Simulation summary

We ran RPBE against the same mixture relaxed again on Cu1 Ga3 Ta2 (P63/mmc) (compare: mixture) and found that its energy in RPBE above the mixture of its competing phases is 5 meV per atom.